Relaxed structures from a DFT study of the reaction SiH2(NEt2)2 → SiH2(NEt2)* + NEt2* (dissociative adsorption) on bare wurtzite ZnO(10-10)

They can include metastable forms and reference structures, such as a clean host or a free molecule. Learned potentials proposed many of the starting structures, and made any amorphous part.

A slab (C8H22N2O64SiZn64), relaxed in r2SCAN+rVV10 with the first 64 atoms held:
161
Lattice="12.9027 0 0 0 10.3924 0 0 0 27.5" pbc="T T F"
O 1.611 1.972 6
O 4.837 1.972 6
O 8.062 1.972 6
O 11.288 1.972 6
O 1.611 7.168 6
O 4.837 7.168 6
O 8.062 7.168 6
O 11.288 7.168 6
Zn 1.607 0.163 6.344
Zn 4.833 0.163 6.344
Zn 8.059 0.163 6.344
Zn 11.284 0.163 6.344
Zn 1.607 5.359 6.344
Zn 4.833 5.359 6.344
Zn 8.059 5.359 6.344
Zn 11.284 5.359 6.344
Zn 3.224 2.578 6.815
Zn 6.45 2.578 6.815
Zn 9.675 2.578 6.815
Zn 12.901 2.578 6.815
Zn 3.224 7.774 6.815
Zn 6.45 7.774 6.815
Zn 9.675 7.774 6.815
Zn 12.901 7.774 6.815
O 3.22 4.541 6.964
O 6.446 4.541 6.964
O 9.671 4.541 6.964
O 12.897 4.541 6.964
O 3.22 9.737 6.964
O 6.446 9.737 6.964
O 9.671 9.737 6.964
O 12.897 9.737 6.964
O 0.003 1.941 8.765
O 3.228 1.941 8.765
O 6.454 1.941 8.765
O 9.68 1.941 8.765
O 0.003 7.137 8.765
O 3.228 7.137 8.765
O 6.454 7.137 8.765
O 9.68 7.137 8.765
Zn -0.001 5.179 8.878
Zn 3.225 5.179 8.878
Zn 6.45 5.179 8.878
Zn 9.676 5.179 8.878
Zn -0.001 10.376 8.878
Zn 3.225 10.376 8.878
Zn 6.45 10.376 8.878
Zn 9.676 10.376 8.878
Zn 1.616 2.556 9.675
Zn 4.841 2.556 9.675
Zn 8.067 2.556 9.675
Zn 11.293 2.556 9.675
Zn 1.616 7.752 9.675
Zn 4.841 7.752 9.675
Zn 8.067 7.752 9.675
Zn 11.293 7.752 9.675
O 1.612 4.53 9.758
O 4.838 4.53 9.758
O 8.064 4.53 9.758
O 11.289 4.53 9.758
O 1.612 9.726 9.758
O 4.838 9.726 9.758
O 8.064 9.726 9.758
O 11.289 9.726 9.758
O 11.291 1.93 11.546
O 11.293 7.129 11.544
O 1.588 1.933 11.568
O 4.839 1.933 11.564
O 8.088 1.936 11.567
Zn 1.619 5.163 11.634
Zn 4.842 5.158 11.636
Zn 8.062 5.166 11.634
Zn 11.291 5.159 11.625
O 1.598 7.142 11.571
O 4.844 7.137 11.566
O 8.081 7.144 11.568
Zn 1.601 10.354 11.639
Zn 4.837 10.35 11.647
Zn 8.071 10.357 11.636
Zn 11.292 10.363 11.619
Zn 3.211 2.574 12.434
Zn 6.465 2.576 12.433
Zn 3.221 7.782 12.434
Zn 6.465 7.786 12.441
Zn 9.715 2.587 12.481
Zn 12.866 2.584 12.487
O 0.003 4.543 12.519
O 3.231 4.535 12.539
O 6.452 4.537 12.544
O 9.677 4.546 12.522
Zn 9.71 7.763 12.472
Zn 12.871 7.756 12.481
O 3.215 9.741 12.56
O 6.459 9.745 12.559
O 9.697 9.732 12.558
O 12.881 9.726 12.566
Zn 9.635 0.012 14.417
O 3.216 1.936 14.356
O 6.466 1.946 14.358
O 12.857 1.937 14.362
O 9.713 1.954 14.361
Zn 9.724 5.133 14.447
Zn 12.877 5.132 14.445
O 3.23 7.145 14.353
O 9.729 7.138 14.352
O 12.851 7.137 14.37
O 6.46 7.151 14.359
Zn 0.026 10.388 14.431
Zn 3.236 5.172 14.479
Zn 6.451 5.181 14.482
Zn 3.207 10.363 14.512
Zn 6.467 10.37 14.511
Zn 4.837 2.757 14.946
Zn 8.095 2.778 14.939
Zn 1.582 2.745 14.954
Zn 1.586 7.911 14.953
Zn 8.1 7.913 14.988
Zn 4.843 7.971 14.957
O 11.3 4.5 15.298
O 1.612 4.574 15.264
O 4.845 4.566 15.312
O 8.079 4.595 15.279
O 1.579 9.733 15.321
O 8.092 9.746 15.317
O 4.838 9.779 15.323
Zn 11.272 7.615 15.403
Zn 11.297 2.592 15.451
O 11.271 9.815 15.457
H 8.976 6.539 16.868
H 9.036 1.485 16.989
H 0.666 3.117 17.033
H 0.931 1.333 17.141
H 12.655 5.555 17.051
Si 11.288 9.979 17.133
N 11.113 1.597 17.218
H 9.823 4.027 17.155
H 0.606 8.084 17.177
N 11.434 7.943 17.333
H 8.676 8.272 17.298
C 9.741 1.913 17.715
C 0.605 2.231 17.678
C 9.016 7.296 17.662
C 12.782 7.583 17.831
H 12.608 10.077 17.789
H 1.252 5.915 17.908
C 0.174 6.089 17.906
H 10.022 9.88 17.893
C 9.44 3.39 17.955
H 8.36 3.542 18.004
C 12.094 2.09 18.217
C 10.417 7.383 18.246
H 8.31 6.972 18.429
H 1.309 2.4 18.496
H 10.716 6.376 18.545
H 9.555 1.358 18.644
H 11.777 3.069 18.58
H 12.671 5.637 18.813
H 0.033 8.044 18.818
H 9.858 3.741 18.9
H 12.092 1.417 19.088
H 10.391 7.993 19.162

A slab (C8H22N2O64SiZn64), relaxed in r2SCAN+rVV10 with the first 64 atoms held:
161
Lattice="12.9027 0 0 0 10.3924 0 0 0 27.5" pbc="T T F"
O 1.611 1.972 6
O 4.837 1.972 6
O 8.062 1.972 6
O 11.288 1.972 6
O 1.611 7.168 6
O 4.837 7.168 6
O 8.062 7.168 6
O 11.288 7.168 6
Zn 1.607 0.163 6.344
Zn 4.833 0.163 6.344
Zn 8.059 0.163 6.344
Zn 11.284 0.163 6.344
Zn 1.607 5.359 6.344
Zn 4.833 5.359 6.344
Zn 8.059 5.359 6.344
Zn 11.284 5.359 6.344
Zn 3.224 2.578 6.815
Zn 6.45 2.578 6.815
Zn 9.675 2.578 6.815
Zn 12.901 2.578 6.815
Zn 3.224 7.774 6.815
Zn 6.45 7.774 6.815
Zn 9.675 7.774 6.815
Zn 12.901 7.774 6.815
O 3.22 4.541 6.964
O 6.446 4.541 6.964
O 9.671 4.541 6.964
O 12.897 4.541 6.964
O 3.22 9.737 6.964
O 6.446 9.737 6.964
O 9.671 9.737 6.964
O 12.897 9.737 6.964
O 0.003 1.941 8.765
O 3.228 1.941 8.765
O 6.454 1.941 8.765
O 9.68 1.941 8.765
O 0.003 7.137 8.765
O 3.228 7.137 8.765
O 6.454 7.137 8.765
O 9.68 7.137 8.765
Zn -0.001 5.179 8.878
Zn 3.225 5.179 8.878
Zn 6.45 5.179 8.878
Zn 9.676 5.179 8.878
Zn -0.001 10.376 8.878
Zn 3.225 10.376 8.878
Zn 6.45 10.376 8.878
Zn 9.676 10.376 8.878
Zn 1.616 2.556 9.675
Zn 4.841 2.556 9.675
Zn 8.067 2.556 9.675
Zn 11.293 2.556 9.675
Zn 1.616 7.752 9.675
Zn 4.841 7.752 9.675
Zn 8.067 7.752 9.675
Zn 11.293 7.752 9.675
O 1.612 4.53 9.758
O 4.838 4.53 9.758
O 8.064 4.53 9.758
O 11.289 4.53 9.758
O 1.612 9.726 9.758
O 4.838 9.726 9.758
O 8.064 9.726 9.758
O 11.289 9.726 9.758
O 11.29 1.93 11.544
O 11.294 7.128 11.546
O 1.592 1.933 11.566
O 4.84 1.933 11.566
O 8.082 1.934 11.561
Zn 1.62 5.162 11.636
Zn 4.844 5.153 11.64
Zn 8.061 5.164 11.637
Zn 11.289 5.157 11.629
O 1.604 7.141 11.568
O 4.842 7.133 11.564
O 8.079 7.141 11.569
Zn 1.604 10.354 11.638
Zn 4.836 10.351 11.647
Zn 8.069 10.356 11.634
Zn 11.292 10.363 11.62
Zn 3.212 2.571 12.437
Zn 6.466 2.574 12.438
Zn 3.223 7.783 12.435
Zn 6.46 7.782 12.438
Zn 9.707 2.605 12.459
Zn 12.869 2.587 12.476
O 0.002 4.546 12.523
O 3.231 4.533 12.542
O 9.675 4.562 12.54
Zn 9.708 7.747 12.477
Zn 12.878 7.757 12.472
O 9.694 9.717 12.545
O 6.454 4.535 12.553
O 3.215 9.742 12.564
O 6.457 9.742 12.559
O 12.884 9.727 12.564
O 9.692 1.948 14.316
O 12.876 1.94 14.35
Zn 0.048 0.001 14.43
Zn 9.62 0.011 14.392
O 3.212 1.936 14.361
O 6.467 1.944 14.362
O 3.235 7.144 14.352
O 6.458 7.142 14.356
O 9.732 7.139 14.375
O 12.862 7.135 14.361
Zn 9.723 5.135 14.492
Zn 12.864 5.13 14.455
Zn 3.237 5.173 14.481
Zn 6.46 5.171 14.497
Zn 3.204 10.363 14.52
Zn 6.462 10.37 14.509
Zn 4.837 2.753 14.95
Zn 1.585 2.766 14.954
Zn 8.096 2.776 14.955
Zn 1.594 7.904 14.962
Zn 8.096 7.914 14.965
Zn 4.847 7.969 14.961
O 11.3 4.472 15.308
O 1.609 4.591 15.275
O 4.843 4.562 15.312
O 8.08 4.59 15.319
O 1.583 9.724 15.337
O 8.088 9.735 15.311
O 4.837 9.776 15.326
Zn 11.283 2.564 15.389
Zn 11.303 7.695 15.359
O 11.275 9.86 15.423
H 8.912 1.369 16.87
H 0.486 3.192 16.974
H 12.595 5.599 17.05
Si 11.162 10.017 17.104
H 0.787 1.433 17.232
N 10.975 1.606 17.167
H 9.412 3.047 17.222
N 11.326 8.009 17.302
H 0.503 8.062 17.332
C 9.566 1.991 17.496
H 9.263 7.788 17.46
H 9.78 9.883 17.617
C 0.416 2.359 17.683
H 10.15 6.294 17.728
C 10.156 7.37 17.943
C 12.603 7.595 17.919
H 12.426 10.135 17.874
C 12.815 6.092 18
C 11.886 2.212 18.169
H 0.949 5.871 18.263
H 11.508 3.208 18.427
H 1.077 2.609 18.516
H 12.174 5.637 18.758
C 9.131 1.816 18.948
H 12.695 8.039 18.919
H 8.065 2.036 19.026
H 11.878 1.618 19.093
H 9.288 0.796 19.299
C 10.049 7.603 19.443
H 9.656 2.497 19.617
H 10.061 8.669 19.678
H 9.113 7.185 19.817
H 10.865 7.128 19.989

A slab (C8H22N2O64SiZn64), relaxed in r2SCAN+rVV10 with the first 64 atoms held:
161
Lattice="12.9027 0 0 0 10.3924 0 0 0 27.5" pbc="T T F"
O 1.611 1.972 6
O 4.837 1.972 6
O 8.062 1.972 6
O 11.288 1.972 6
O 1.611 7.168 6
O 4.837 7.168 6
O 8.062 7.168 6
O 11.288 7.168 6
Zn 1.607 0.163 6.344
Zn 4.833 0.163 6.344
Zn 8.059 0.163 6.344
Zn 11.284 0.163 6.344
Zn 1.607 5.359 6.344
Zn 4.833 5.359 6.344
Zn 8.059 5.359 6.344
Zn 11.284 5.359 6.344
Zn 3.224 2.578 6.815
Zn 6.45 2.578 6.815
Zn 9.675 2.578 6.815
Zn 12.901 2.578 6.815
Zn 3.224 7.774 6.815
Zn 6.45 7.774 6.815
Zn 9.675 7.774 6.815
Zn 12.901 7.774 6.815
O 3.22 4.541 6.964
O 6.446 4.541 6.964
O 9.671 4.541 6.964
O 12.897 4.541 6.964
O 3.22 9.737 6.964
O 6.446 9.737 6.964
O 9.671 9.737 6.964
O 12.897 9.737 6.964
O 0.003 1.941 8.765
O 3.228 1.941 8.765
O 6.454 1.941 8.765
O 9.68 1.941 8.765
O 0.003 7.137 8.765
O 3.228 7.137 8.765
O 6.454 7.137 8.765
O 9.68 7.137 8.765
Zn -0.001 5.179 8.878
Zn 3.225 5.179 8.878
Zn 6.45 5.179 8.878
Zn 9.676 5.179 8.878
Zn -0.001 10.376 8.878
Zn 3.225 10.376 8.878
Zn 6.45 10.376 8.878
Zn 9.676 10.376 8.878
Zn 1.616 2.556 9.675
Zn 4.841 2.556 9.675
Zn 8.067 2.556 9.675
Zn 11.293 2.556 9.675
Zn 1.616 7.752 9.675
Zn 4.841 7.752 9.675
Zn 8.067 7.752 9.675
Zn 11.293 7.752 9.675
O 1.612 4.53 9.758
O 4.838 4.53 9.758
O 8.064 4.53 9.758
O 11.289 4.53 9.758
O 1.612 9.726 9.758
O 4.838 9.726 9.758
O 8.064 9.726 9.758
O 11.289 9.726 9.758
O 11.29 1.929 11.542
O 11.293 7.129 11.546
O 1.592 1.932 11.565
O 4.839 1.931 11.564
O 8.08 1.933 11.559
Zn 1.619 5.162 11.636
Zn 4.845 5.155 11.639
Zn 8.06 5.168 11.634
Zn 11.293 5.159 11.627
O 1.603 7.141 11.569
O 4.845 7.134 11.566
O 8.087 7.145 11.575
Zn 4.833 10.349 11.648
Zn 1.601 10.353 11.64
Zn 8.068 10.354 11.635
Zn 11.29 10.362 11.62
Zn 3.213 2.571 12.435
Zn 6.465 2.573 12.437
Zn 3.223 7.781 12.436
Zn 6.465 7.784 12.439
Zn 9.706 2.605 12.452
Zn 12.869 2.587 12.474
O 0.003 4.545 12.524
O 3.233 4.532 12.539
O 6.455 4.535 12.55
O 9.676 4.563 12.532
Zn 9.717 7.746 12.496
Zn 12.876 7.758 12.474
O 9.693 9.716 12.545
O 3.212 9.74 12.566
O 6.456 9.743 12.56
O 12.882 9.727 12.568
O 9.689 1.947 14.308
O 12.872 1.93 14.345
Zn 9.614 0.01 14.391
O 3.215 1.93 14.357
O 6.466 1.944 14.362
O 3.235 7.145 14.355
O 6.468 7.144 14.358
O 12.861 7.143 14.361
O 9.76 7.15 14.401
Zn 0.033 10.383 14.437
Zn 9.725 5.144 14.471
Zn 12.866 5.136 14.458
Zn 3.238 5.173 14.478
Zn 6.461 5.173 14.493
Zn 3.199 10.357 14.523
Zn 6.458 10.369 14.511
Zn 1.584 2.753 14.942
Zn 4.836 2.754 14.947
Zn 8.096 2.779 14.946
Zn 1.597 7.91 14.971
Zn 8.109 7.912 14.97
Zn 4.852 7.965 14.959
O 11.299 4.476 15.298
O 1.612 4.577 15.26
O 4.846 4.563 15.31
O 8.086 4.595 15.306
O 1.574 9.727 15.348
O 8.084 9.735 15.312
O 4.833 9.772 15.326
Zn 11.282 2.57 15.37
Zn 11.336 7.682 15.422
O 11.258 9.86 15.442
H 0.811 6.483 16.794
H 8.899 1.397 16.867
H 0.486 3.212 16.955
Si 11.139 10.065 17.115
H 0.776 1.455 17.234
N 10.962 1.639 17.158
H 9.401 3.083 17.175
H 10.169 5.47 17.153
H 9.198 7.855 17.328
N 11.281 8.017 17.363
C 9.553 2.036 17.477
H 12.481 5.506 17.546
C 0.407 2.387 17.674
C 0.259 6.337 17.729
H 9.77 9.94 17.659
C 10.028 7.492 17.95
H 12.406 10.171 17.876
C 9.934 5.981 18.091
C 11.874 2.254 18.155
C 12.451 7.609 18.171
H 0.274 8.428 18.155
H 11.499 3.255 18.397
H 8.92 5.702 18.387
H 1.064 2.643 18.507
H 0.998 6.032 18.475
C 9.116 1.903 18.932
H 10.619 5.611 18.857
H 9.875 7.96 18.934
H 8.049 2.123 19
H 11.857 1.675 19.087
H 12.13 7.51 19.217
H 9.276 0.895 19.315
H 9.638 2.608 19.58

A slab (C8H22N2O64SiZn64), relaxed in r2SCAN+rVV10 with the first 64 atoms held:
161
Lattice="12.9027 0 0 0 10.3924 0 0 0 27.5" pbc="T T F"
O 1.611 1.972 6
O 4.837 1.972 6
O 8.062 1.972 6
O 11.288 1.972 6
O 1.611 7.168 6
O 4.837 7.168 6
O 8.062 7.168 6
O 11.288 7.168 6
Zn 1.607 0.163 6.344
Zn 4.833 0.163 6.344
Zn 8.059 0.163 6.344
Zn 11.284 0.163 6.344
Zn 1.607 5.359 6.344
Zn 4.833 5.359 6.344
Zn 8.059 5.359 6.344
Zn 11.284 5.359 6.344
Zn 3.224 2.578 6.815
Zn 6.45 2.578 6.815
Zn 9.676 2.578 6.815
Zn 12.901 2.578 6.815
Zn 3.224 7.774 6.815
Zn 6.45 7.774 6.815
Zn 9.676 7.774 6.815
Zn 12.901 7.774 6.815
O 3.22 4.541 6.964
O 6.446 4.541 6.964
O 9.672 4.541 6.964
O 12.897 4.541 6.964
O 3.22 9.737 6.964
O 6.446 9.737 6.964
O 9.672 9.737 6.964
O 12.897 9.737 6.964
O 0.003 1.941 8.765
O 3.228 1.941 8.765
O 6.454 1.941 8.765
O 9.68 1.941 8.765
O 0.003 7.137 8.765
O 3.228 7.137 8.765
O 6.454 7.137 8.765
O 9.68 7.137 8.765
Zn -0.001 5.179 8.878
Zn 3.225 5.179 8.878
Zn 6.45 5.179 8.878
Zn 9.676 5.179 8.878
Zn -0.001 10.376 8.878
Zn 3.225 10.376 8.878
Zn 6.45 10.376 8.878
Zn 9.676 10.376 8.878
Zn 1.616 2.556 9.675
Zn 4.841 2.556 9.675
Zn 8.067 2.556 9.675
Zn 11.293 2.556 9.675
Zn 1.616 7.752 9.675
Zn 4.841 7.752 9.675
Zn 8.067 7.752 9.675
Zn 11.293 7.752 9.675
O 1.612 4.53 9.758
O 4.838 4.53 9.758
O 8.064 4.53 9.758
O 11.289 4.53 9.758
O 1.612 9.726 9.758
O 4.838 9.726 9.758
O 8.064 9.726 9.758
O 11.289 9.726 9.758
O 11.291 1.93 11.543
O 11.294 7.128 11.545
O 1.594 1.932 11.565
O 4.84 1.932 11.565
O 8.082 1.934 11.561
Zn 1.62 5.162 11.636
Zn 4.844 5.153 11.641
Zn 8.061 5.163 11.638
Zn 11.289 5.157 11.63
O 1.604 7.14 11.568
O 4.843 7.133 11.564
O 8.078 7.141 11.568
Zn 1.605 10.354 11.639
Zn 4.835 10.35 11.648
Zn 8.069 10.356 11.635
Zn 11.291 10.363 11.621
Zn 3.213 2.572 12.439
Zn 6.466 2.573 12.439
Zn 3.223 7.782 12.436
Zn 6.461 7.782 12.439
Zn 9.708 2.604 12.459
Zn 12.871 2.586 12.475
O 0.002 4.545 12.522
O 3.231 4.532 12.542
O 9.675 4.561 12.54
Zn 9.708 7.745 12.477
Zn 12.879 7.758 12.472
O 9.694 9.716 12.544
O 6.455 4.534 12.552
O 3.215 9.741 12.564
O 6.457 9.741 12.559
O 12.884 9.727 12.563
O 9.695 1.947 14.316
O 12.879 1.939 14.347
Zn 0.047 0 14.43
Zn 9.62 0.01 14.391
O 3.214 1.934 14.362
O 6.467 1.941 14.362
O 3.234 7.143 14.353
O 6.461 7.141 14.356
O 9.731 7.137 14.373
O 12.863 7.134 14.361
Zn 9.721 5.133 14.492
Zn 12.864 5.128 14.454
Zn 3.235 5.172 14.482
Zn 6.461 5.17 14.497
Zn 3.205 10.36 14.521
Zn 6.46 10.368 14.51
Zn 1.588 2.762 14.959
Zn 4.839 2.753 14.951
Zn 8.098 2.77 14.956
Zn 1.594 7.904 14.964
Zn 8.098 7.915 14.966
Zn 4.848 7.963 14.962
O 11.3 4.471 15.306
O 1.608 4.589 15.275
O 4.843 4.563 15.311
O 8.079 4.585 15.319
O 1.583 9.723 15.337
O 8.088 9.737 15.311
O 4.837 9.772 15.326
Zn 11.288 2.563 15.388
Zn 11.303 7.692 15.357
O 11.275 9.857 15.42
H 8.923 1.381 16.876
H 0.517 3.179 16.977
H 12.591 5.59 17.056
Si 11.163 10.014 17.102
H 0.795 1.411 17.214
N 10.988 1.605 17.165
H 9.433 3.055 17.224
N 11.312 8.006 17.3
H 9.246 7.804 17.439
H 0.489 8.044 17.353
C 9.583 1.999 17.5
H 9.78 9.891 17.616
C 0.437 2.338 17.676
H 10.116 6.3 17.709
C 10.13 7.375 17.928
C 12.579 7.584 17.931
H 12.427 10.124 17.871
C 12.782 6.08 18.014
C 11.907 2.204 18.165
H 0.904 5.853 18.313
H 11.538 3.202 18.424
H 1.103 2.568 18.511
H 12.112 5.627 18.749
H 12.664 8.027 18.932
C 9.151 1.828 18.953
H 8.087 2.055 19.034
H 11.895 1.61 19.088
H 9.304 0.808 19.305
C 10.011 7.604 19.428
H 9.683 2.508 19.619
H 10.031 8.669 19.666
H 9.067 7.193 19.791
H 10.817 7.119 19.981

A slab (C8H22N2O64SiZn64), relaxed in r2SCAN+rVV10 with the first 64 atoms held:
161
Lattice="12.9027 0 0 0 10.3924 0 0 0 27.5" pbc="T T F"
O 1.611 1.972 6
O 4.837 1.972 6
O 8.062 1.972 6
O 11.288 1.972 6
O 1.611 7.168 6
O 4.837 7.168 6
O 8.062 7.168 6
O 11.288 7.168 6
Zn 1.607 0.163 6.344
Zn 4.833 0.163 6.344
Zn 8.059 0.163 6.344
Zn 11.284 0.163 6.344
Zn 1.607 5.359 6.344
Zn 4.833 5.359 6.344
Zn 8.059 5.359 6.344
Zn 11.284 5.359 6.344
Zn 3.224 2.578 6.815
Zn 6.45 2.578 6.815
Zn 9.675 2.578 6.815
Zn 12.901 2.578 6.815
Zn 3.224 7.774 6.815
Zn 6.45 7.774 6.815
Zn 9.675 7.774 6.815
Zn 12.901 7.774 6.815
O 3.22 4.541 6.964
O 6.446 4.541 6.964
O 9.671 4.541 6.964
O 12.897 4.541 6.964
O 3.22 9.737 6.964
O 6.446 9.737 6.964
O 9.671 9.737 6.964
O 12.897 9.737 6.964
O 0.003 1.941 8.765
O 3.228 1.941 8.765
O 6.454 1.941 8.765
O 9.68 1.941 8.765
O 0.003 7.137 8.765
O 3.228 7.137 8.765
O 6.454 7.137 8.765
O 9.68 7.137 8.765
Zn -0.001 5.179 8.878
Zn 3.225 5.179 8.878
Zn 6.45 5.179 8.878
Zn 9.676 5.179 8.878
Zn -0.001 10.376 8.878
Zn 3.225 10.376 8.878
Zn 6.45 10.376 8.878
Zn 9.676 10.376 8.878
Zn 1.616 2.556 9.675
Zn 4.841 2.556 9.675
Zn 8.067 2.556 9.675
Zn 11.293 2.556 9.675
Zn 1.616 7.752 9.675
Zn 4.841 7.752 9.675
Zn 8.067 7.752 9.675
Zn 11.293 7.752 9.675
O 1.612 4.53 9.758
O 4.838 4.53 9.758
O 8.064 4.53 9.758
O 11.289 4.53 9.758
O 1.612 9.726 9.758
O 4.838 9.726 9.758
O 8.064 9.726 9.758
O 11.289 9.726 9.758
O 11.3 1.922 11.538
O 1.589 1.931 11.577
O 4.835 1.946 11.572
O 8.076 1.922 11.561
Zn 4.835 5.149 11.643
Zn 1.63 5.182 11.617
Zn 8.041 5.181 11.616
Zn 11.293 5.17 11.618
O 4.841 7.127 11.563
O 11.287 7.139 11.552
O 1.582 7.158 11.576
O 8.091 7.156 11.574
Zn 1.602 10.35 11.644
Zn 4.856 10.363 11.636
Zn 11.285 10.358 11.62
Zn 8.088 10.342 11.65
Zn 3.203 2.584 12.447
Zn 6.47 2.58 12.442
Zn 3.218 7.777 12.431
Zn 6.459 7.775 12.437
Zn 9.711 2.554 12.464
Zn 12.864 2.551 12.51
O 0.013 4.514 12.467
O 9.665 4.518 12.459
Zn 9.72 7.78 12.508
Zn 12.853 7.794 12.501
O 3.235 9.737 12.53
O 3.22 4.546 12.559
O 6.451 4.543 12.554
O 6.464 9.735 12.559
O 9.708 9.749 12.605
O 12.876 9.765 12.589
Zn 0.098 5.086 14.341
Zn 9.572 5.092 14.334
O 12.88 7.1 14.348
O 6.457 1.935 14.36
O 3.213 1.952 14.372
O 9.77 1.992 14.351
O 12.791 2.037 14.437
O 3.219 7.14 14.353
O 6.461 7.143 14.361
O 9.668 7.101 14.363
Zn 9.731 0.041 14.49
Zn 12.888 0.073 14.459
Zn 3.224 5.169 14.508
Zn 6.449 5.17 14.502
Zn 3.26 10.377 14.458
Zn 6.48 10.365 14.505
Zn 1.569 7.94 14.918
Zn 8.092 7.97 14.938
Zn 1.575 2.707 15.036
Zn 8.115 2.685 14.979
Zn 4.845 2.765 14.96
Zn 4.835 7.955 14.951
O 11.289 4.837 15.206
O 1.605 9.77 15.199
O 1.621 4.543 15.339
O 8.048 4.511 15.305
O 4.838 4.572 15.334
O 4.853 9.765 15.318
O 8.125 9.782 15.31
Zn 11.284 6.928 15.468
O 11.354 9.793 15.544
Zn 11.236 2.853 15.56
H 0.725 6.359 16.86
H 10.968 2.384 17.011
H 9.769 5.293 17.096
Si 11.152 9.547 17.135
H 1.056 10.172 17.055
H 9.007 7.802 17.215
N 11.101 7.69 17.34
H 0.928 8.103 17.276
H 0.437 2.221 17.405
C 0.639 7.115 17.649
H 9.801 9.94 17.576
H 2.146 1.778 17.719
C 9.742 7.328 17.876
C 0.751 0.168 18.027
C 9.463 5.84 17.989
C 1.109 1.653 18.055
H 8.389 5.686 18.105
C 12.148 7.134 18.248
N 12.249 10.24 18.238
H 1.365 6.843 18.417
H 11.869 6.108 18.487
H 9.956 5.387 18.849
H 1.357 10.033 18.781
H 9.608 7.813 18.852
H 1.042 2.094 19.051
H 10.249 1.561 19.215
H 12.148 7.707 19.182
C 11.744 0.049 19.602
H 11.808 2.223 19.674
H 11 9.668 19.833
C 11.11 1.409 19.866
H 12.577 10.266 20.294
H 10.778 1.472 20.906

A slab (C8H22N2O64SiZn64), relaxed in r2SCAN+rVV10 with the first 64 atoms held:
161
Lattice="12.9027 0 0 0 10.3924 0 0 0 27.5" pbc="T T F"
O 1.611 1.972 6
O 4.837 1.972 6
O 8.062 1.972 6
O 11.288 1.972 6
O 1.611 7.168 6
O 4.837 7.168 6
O 8.062 7.168 6
O 11.288 7.168 6
Zn 1.607 0.163 6.344
Zn 4.833 0.163 6.344
Zn 8.059 0.163 6.344
Zn 11.284 0.163 6.344
Zn 1.607 5.359 6.344
Zn 4.833 5.359 6.344
Zn 8.059 5.359 6.344
Zn 11.284 5.359 6.344
Zn 3.224 2.578 6.815
Zn 6.45 2.578 6.815
Zn 9.675 2.578 6.815
Zn 12.901 2.578 6.815
Zn 3.224 7.774 6.815
Zn 6.45 7.774 6.815
Zn 9.675 7.774 6.815
Zn 12.901 7.774 6.815
O 3.22 4.541 6.964
O 6.446 4.541 6.964
O 9.671 4.541 6.964
O 12.897 4.541 6.964
O 3.22 9.737 6.964
O 6.446 9.737 6.964
O 9.671 9.737 6.964
O 12.897 9.737 6.964
O 0.003 1.941 8.765
O 3.228 1.941 8.765
O 6.454 1.941 8.765
O 9.68 1.941 8.765
O 0.003 7.137 8.765
O 3.228 7.137 8.765
O 6.454 7.137 8.765
O 9.68 7.137 8.765
Zn -0.001 5.179 8.878
Zn 3.225 5.179 8.878
Zn 6.45 5.179 8.878
Zn 9.676 5.179 8.878
Zn -0.001 10.376 8.878
Zn 3.225 10.376 8.878
Zn 6.45 10.376 8.878
Zn 9.676 10.376 8.878
Zn 1.616 2.556 9.675
Zn 4.841 2.556 9.675
Zn 8.067 2.556 9.675
Zn 11.293 2.556 9.675
Zn 1.616 7.752 9.675
Zn 4.841 7.752 9.675
Zn 8.067 7.752 9.675
Zn 11.293 7.752 9.675
O 1.612 4.53 9.758
O 4.838 4.53 9.758
O 8.064 4.53 9.758
O 11.289 4.53 9.758
O 1.612 9.726 9.758
O 4.838 9.726 9.758
O 8.064 9.726 9.758
O 11.289 9.726 9.758
O 11.296 1.925 11.54
O 11.292 7.135 11.547
O 1.588 1.929 11.577
O 4.836 1.946 11.574
O 8.078 1.925 11.563
Zn 4.84 5.146 11.645
Zn 1.629 5.176 11.619
Zn 8.045 5.178 11.619
Zn 11.29 5.164 11.622
O 4.841 7.124 11.56
O 1.589 7.153 11.571
O 8.088 7.153 11.567
Zn 1.598 10.349 11.647
Zn 8.086 10.346 11.65
Zn 4.852 10.362 11.637
Zn 11.285 10.361 11.62
Zn 3.202 2.582 12.446
Zn 6.471 2.579 12.445
Zn 3.222 7.772 12.43
Zn 6.458 7.775 12.432
Zn 12.862 2.543 12.515
Zn 9.71 2.553 12.475
O 0.011 4.506 12.467
O 9.664 4.517 12.473
Zn 9.719 7.788 12.482
Zn 12.861 7.798 12.483
O 3.232 9.733 12.531
O 3.222 4.544 12.557
O 6.455 4.542 12.561
O 6.462 9.735 12.557
O 9.708 9.756 12.606
O 12.872 9.767 12.597
Zn 0.096 5.074 14.342
O 0.004 7.092 14.323
O 9.668 7.102 14.325
O 3.213 1.946 14.371
O 6.463 1.941 14.366
O 9.767 1.997 14.366
O 12.782 2.024 14.441
Zn 9.575 5.094 14.354
O 3.226 7.134 14.352
O 6.461 7.139 14.354
Zn 9.727 0.045 14.496
Zn 12.868 0.06 14.48
Zn 3.225 5.162 14.507
Zn 6.455 5.167 14.512
Zn 3.253 10.372 14.459
Zn 6.477 10.369 14.504
Zn 1.583 7.94 14.917
Zn 4.841 7.955 14.949
Zn 8.093 7.969 14.913
Zn 1.57 2.691 15.033
Zn 8.114 2.701 14.994
Zn 4.842 2.761 14.961
O 11.292 4.848 15.222
O 1.598 9.767 15.206
O 1.623 4.527 15.333
O 8.054 4.526 15.338
O 4.84 4.568 15.333
O 4.851 9.765 15.316
O 8.12 9.778 15.302
Zn 11.299 6.968 15.397
Zn 11.234 2.865 15.575
O 11.333 9.757 15.566
H 0.616 6.234 16.824
H 10.995 2.378 17.026
H 8.943 7.739 17.016
H 1.008 10.031 17.074
Si 11.098 9.476 17.153
H 9.551 6.103 17.314
N 11.022 7.63 17.296
H 0.855 7.94 17.349
H 0.43 2.082 17.402
C 9.638 7.15 17.628
H 9.744 9.882 17.577
H 2.131 1.62 17.733
C 0.522 6.943 17.654
C 0.712 0.033 18.046
C 1.091 1.512 18.063
C 12.011 6.979 18.205
N 12.206 10.128 18.269
H 11.672 5.951 18.368
H 1.211 6.601 18.429
H 1.313 9.893 18.8
H 1.02 1.963 19.055
C 9.217 7.297 19.08
H 10.193 1.435 19.226
H 8.189 6.948 19.183
H 12.008 7.49 19.173
H 9.251 8.339 19.403
C 11.718 10.35 19.634
H 11.743 2.132 19.655
H 9.836 6.7 19.749
C 11.061 1.312 19.873
H 10.999 9.565 19.9
H 12.567 10.213 20.314
H 10.736 1.393 20.914
